First-principles data

[scalar-relativistic r2SCAN] isolated system of one neutral gold atom and one neutral mercury atom, lowest-energy electronic solution found, classical scattering integral over the repulsive part of the pair potential, Hg impact on Au at rest, energy as E_lab (remark: not checked against measurements): cross-section for nuclear stopping at an energy of 202 eV = 618 eV Å², cross-section for nuclear stopping at an energy of 606 eV = 1230 eV Å², cross-section for nuclear stopping at an energy of 2018 eV = 2400 eV Å², cross-section for nuclear stopping at an energy of 6055 eV = 4180 eV Å²
[scalar-relativistic r2SCAN] an isolated pair of neutral Ca and Ag atoms, lowest electronic state found, classical scattering by the repulsive part of the potential, Ca striking Ag at rest, by laboratory energy (remark: not checked against measurements): cross-section for nuclear stopping at an energy of 137 eV = 220 eV Å², cross-section for nuclear stopping at an energy of 411 eV = 404 eV Å², cross-section for nuclear stopping at an energy of 1372 eV = 738 eV Å², cross-section for nuclear stopping at an energy of 4115 eV = 1110 eV Å²
[scalar-relativistic r2SCAN] isolated system of one neutral manganese atom and one neutral zinc atom, lowest-energy electronic solution found, classical scattering integral over the repulsive part of the pair potential, Mn impact on Zn at rest, energy as E_lab (remark: not checked against measurements): cross-section for nuclear stopping at an energy of 184 eV = 318 eV Å², cross-section for nuclear stopping at an energy of 552 eV = 572 eV Å², cross-section for nuclear stopping at an energy of 1840 eV = 990 eV Å², cross-section for nuclear stopping at an energy of 5521 eV = 1560 eV Å²
[scalar-relativistic r2SCAN] isolated system of one neutral gallium atom and one neutral xenon atom, lowest-energy electronic solution found, classical scattering integral over the repulsive part of the pair potential, Ga impact on Xe at rest, energy as E_lab (remark: not checked against measurements): cross-section for nuclear stopping at an energy of 153 eV = 338 eV Å², cross-section for nuclear stopping at an energy of 459 eV = 624 eV Å², cross-section for nuclear stopping at an energy of 1531 eV = 1160 eV Å², cross-section for nuclear stopping at an energy of 4593 eV = 1820 eV Å²
[scalar-relativistic r2SCAN] isolated system of one neutral chlorine atom and one neutral mercury atom, lowest-energy electronic solution found, classical scattering integral over the repulsive part of the pair potential, Hg impact on Cl at rest, energy as E_lab (remark: not checked against measurements): cross-section for nuclear stopping at an energy of 666 eV = 741 eV Å², cross-section for nuclear stopping at an energy of 1998 eV = 1380 eV Å², cross-section for nuclear stopping at an energy of 6658 eV = 2520 eV Å², cross-section for nuclear stopping at an energy of 19975 eV = 3870 eV Å²
[scalar-relativistic r2SCAN] an isolated pair of neutral Ne and Os atoms, lowest electronic state found, classical scattering by the repulsive part of the potential, Ne striking Os at rest, by laboratory energy (remark: not checked against measurements): cross-section for nuclear stopping at an energy of 111 eV = 64.0 eV Å², cross-section for nuclear stopping at an energy of 332 eV = 115 eV Å², cross-section for nuclear stopping at an energy of 1106 eV = 202 eV Å², cross-section for nuclear stopping at an energy of 3318 eV = 303 eV Å²
[scalar-relativistic r2SCAN] an isolated pair of neutral Co and Te atoms, lowest electronic state found, classical scattering by the repulsive part of the potential, Te striking Co at rest, by laboratory energy (remark: not checked against measurements): cross-section for nuclear stopping at an energy of 317 eV = 597 eV Å², cross-section for nuclear stopping at an energy of 950 eV = 1140 eV Å², cross-section for nuclear stopping at an energy of 3165 eV = 2060 eV Å², cross-section for nuclear stopping at an energy of 9495 eV = 3290 eV Å²
[scalar-relativistic r2SCAN] isolated system of one neutral nitrogen atom and one neutral cobalt atom, lowest-energy electronic solution found, classical scattering integral over the repulsive part of the pair potential, N impact on Co at rest, energy as E_lab (remark: not checked against measurements): cross-section for nuclear stopping at an energy of 124 eV = 70.4 eV Å², cross-section for nuclear stopping at an energy of 371 eV = 126 eV Å², cross-section for nuclear stopping at an energy of 1238 eV = 211 eV Å², cross-section for nuclear stopping at an energy of 3713 eV = 267 eV Å²
[scalar-relativistic r2SCAN] isolated system of one neutral phosphorus atom and one neutral germanium atom, lowest-energy electronic solution found, classical scattering integral over the repulsive part of the pair potential, P impact on Ge at rest, energy as E_lab (remark: not checked against measurements): cross-section for nuclear stopping at an energy of 143 eV = 195 eV Å², cross-section for nuclear stopping at an energy of 428 eV = 339 eV Å², cross-section for nuclear stopping at an energy of 1426 eV = 583 eV Å², cross-section for nuclear stopping at an energy of 4279 eV = 818 eV Å²
[scalar-relativistic r2SCAN] isolated system of one neutral manganese atom and one neutral lutetium atom, lowest-energy electronic solution found, classical scattering integral over the repulsive part of the pair potential, Lu impact on Mn at rest, energy as E_lab (remark: not checked against measurements): cross-section for nuclear stopping at an energy of 418 eV = 576 eV Å², cross-section for nuclear stopping at an energy of 1255 eV = 1140 eV Å², cross-section for nuclear stopping at an energy of 4185 eV = 2240 eV Å², cross-section for nuclear stopping at an energy of 12554 eV = 3710 eV Å²
[scalar-relativistic r2SCAN] isolated system of one neutral vanadium atom and one neutral iron atom, lowest-energy electronic solution found, classical scattering integral over the repulsive part of the pair potential, Fe impact on V at rest, energy as E_lab (remark: not checked against measurements): cross-section for nuclear stopping at an energy of 210 eV = 291 eV Å², cross-section for nuclear stopping at an energy of 629 eV = 554 eV Å², cross-section for nuclear stopping at an energy of 2096 eV = 1040 eV Å², cross-section for nuclear stopping at an energy of 6289 eV = 1600 eV Å²
[scalar-relativistic r2SCAN] isolated system of one neutral fluorine atom and one neutral vanadium atom, lowest-energy electronic solution found, classical scattering integral over the repulsive part of the pair potential, V impact on F at rest, energy as E_lab (remark: not checked against measurements): cross-section for nuclear stopping at an energy of 368 eV = 314 eV Å², cross-section for nuclear stopping at an energy of 1104 eV = 544 eV Å², cross-section for nuclear stopping at an energy of 3681 eV = 898 eV Å², cross-section for nuclear stopping at an energy of 11044 eV = 1140 eV Å²
[scalar-relativistic r2SCAN] isolated system of one neutral chromium atom and one neutral technetium atom, lowest-energy electronic solution found, classical scattering integral over the repulsive part of the pair potential, Cr impact on Tc at rest, energy as E_lab (remark: not checked against measurements): cross-section for nuclear stopping at an energy of 153 eV = 244 eV Å², cross-section for nuclear stopping at an energy of 459 eV = 482 eV Å², cross-section for nuclear stopping at an energy of 1531 eV = 933 eV Å², cross-section for nuclear stopping at an energy of 4593 eV = 1460 eV Å²
[scalar-relativistic r2SCAN] isolated system of one neutral bromine atom and one neutral tantalum atom, lowest-energy electronic solution found, classical scattering integral over the repulsive part of the pair potential, Br impact on Ta at rest, energy as E_lab (remark: not checked against measurements): cross-section for nuclear stopping at an energy of 144 eV = 300 eV Å², cross-section for nuclear stopping at an energy of 432 eV = 574 eV Å², cross-section for nuclear stopping at an energy of 1442 eV = 1070 eV Å², cross-section for nuclear stopping at an energy of 4325 eV = 1790 eV Å²
[scalar-relativistic r2SCAN] isolated system of one neutral zirconium atom and one neutral mercury atom, lowest-energy electronic solution found, classical scattering integral over the repulsive part of the pair potential, Zr impact on Hg at rest, energy as E_lab (remark: not checked against measurements): cross-section for nuclear stopping at an energy of 145 eV = 339 eV Å², cross-section for nuclear stopping at an energy of 436 eV = 655 eV Å², cross-section for nuclear stopping at an energy of 1455 eV = 1270 eV Å², cross-section for nuclear stopping at an energy of 4364 eV = 2100 eV Å²
[scalar-relativistic r2SCAN] isolated system of one neutral lanthanum atom and one neutral hafnium atom, lowest-energy electronic solution found, classical scattering integral over the repulsive part of the pair potential, Hf impact on La at rest, energy as E_lab (remark: not checked against measurements): cross-section for nuclear stopping at an energy of 228 eV = 630 eV Å², cross-section for nuclear stopping at an energy of 685 eV = 1240 eV Å², cross-section for nuclear stopping at an energy of 2285 eV = 2380 eV Å², cross-section for nuclear stopping at an energy of 6855 eV = 4040 eV Å²
[scalar-relativistic r2SCAN] isolated system of one neutral nitrogen atom and one neutral rhodium atom, lowest-energy electronic solution found, classical scattering integral over the repulsive part of the pair potential, N impact on Rh at rest, energy as E_lab (remark: not checked against measurements): cross-section for nuclear stopping at an energy of 114 eV = 56.6 eV Å², cross-section for nuclear stopping at an energy of 341 eV = 107 eV Å², cross-section for nuclear stopping at an energy of 1136 eV = 182 eV Å², cross-section for nuclear stopping at an energy of 3408 eV = 245 eV Å²
[scalar-relativistic r2SCAN] isolated system of one neutral ruthenium atom and one neutral platinum atom, lowest-energy electronic solution found, classical scattering integral over the repulsive part of the pair potential, Pt impact on Ru at rest, energy as E_lab (remark: not checked against measurements): cross-section for nuclear stopping at an energy of 293 eV = 655 eV Å², cross-section for nuclear stopping at an energy of 879 eV = 1330 eV Å², cross-section for nuclear stopping at an energy of 2930 eV = 2660 eV Å², cross-section for nuclear stopping at an energy of 8791 eV = 4510 eV Å²
[scalar-relativistic r2SCAN] isolated system of one neutral sodium atom and one neutral argon atom, lowest-energy electronic solution found, classical scattering integral over the repulsive part of the pair potential, Ar impact on Na at rest, energy as E_lab (remark: not checked against measurements): cross-section for nuclear stopping at an energy of 274 eV = 362 eV Å², cross-section for nuclear stopping at an energy of 821 eV = 553 eV Å², cross-section for nuclear stopping at an energy of 2738 eV = 850 eV Å², cross-section for nuclear stopping at an energy of 8213 eV = 1020 eV Å²
[scalar-relativistic r2SCAN] an isolated pair of neutral La and Hg atoms, lowest electronic state found, classical scattering by the repulsive part of the potential, La striking Hg at rest, by laboratory energy (remark: not checked against measurements): cross-section for nuclear stopping at an energy of 169 eV = 489 eV Å², cross-section for nuclear stopping at an energy of 508 eV = 961 eV Å², cross-section for nuclear stopping at an energy of 1692 eV = 1890 eV Å², cross-section for nuclear stopping at an energy of 5077 eV = 3200 eV Å²
[scalar-relativistic r2SCAN] isolated system of one neutral sodium atom and one neutral silicon atom, lowest-energy electronic solution found, classical scattering integral over the repulsive part of the pair potential, Na impact on Si at rest, energy as E_lab (remark: not checked against measurements): cross-section for nuclear stopping at an energy of 182 eV = 212 eV Å², cross-section for nuclear stopping at an energy of 546 eV = 359 eV Å², cross-section for nuclear stopping at an energy of 1819 eV = 505 eV Å², cross-section for nuclear stopping at an energy of 5456 eV = 600 eV Å²
[scalar-relativistic r2SCAN] isolated system of one neutral argon atom and one neutral copper atom, lowest-energy electronic solution found, classical scattering integral over the repulsive part of the pair potential, Cu impact on Ar at rest, energy as E_lab (remark: not checked against measurements): cross-section for nuclear stopping at an energy of 259 eV = 386 eV Å², cross-section for nuclear stopping at an energy of 777 eV = 683 eV Å², cross-section for nuclear stopping at an energy of 2591 eV = 1210 eV Å², cross-section for nuclear stopping at an energy of 7772 eV = 1750 eV Å²
[scalar-relativistic r2SCAN] isolated system of one neutral calcium atom and one neutral germanium atom, lowest-energy electronic solution found, classical scattering integral over the repulsive part of the pair potential, Ca impact on Ge at rest, energy as E_lab (remark: not checked against measurements): cross-section for nuclear stopping at an energy of 155 eV = 269 eV Å², cross-section for nuclear stopping at an energy of 466 eV = 472 eV Å², cross-section for nuclear stopping at an energy of 1552 eV = 776 eV Å², cross-section for nuclear stopping at an energy of 4655 eV = 1160 eV Å²
[scalar-relativistic r2SCAN] isolated system of one neutral hydrogen atom and one neutral niobium atom, lowest-energy electronic solution found, classical scattering integral over the repulsive part of the pair potential, Nb impact on H at rest, energy as E_lab (remark: not checked against measurements): cross-section for nuclear stopping at an energy of 9317 eV = 217 eV Å², cross-section for nuclear stopping at an energy of 27951 eV = 301 eV Å², cross-section for nuclear stopping at an energy of 93169 eV = 333 eV Å², cross-section for nuclear stopping at an energy of 279507 eV = 315 eV Å²